DD-PBE0 on HSE06 geometries gives C_Si-Pt_Si in diamond cubic silicon in Fd-3m (charge -1, spin 1/2, about Cs symmetry, nucleus: Si with 4 Si at 2.35 to 2.37 Å, 6.02 Å from the atom with the most spin, mean of 2 alike) (remark: the isotropic part lacks core polarization) a ²⁹Si Fermi contact term of -31.3 MHz and a b(²⁹Si) (A∥ = a + 2b) of -3.64 MHz.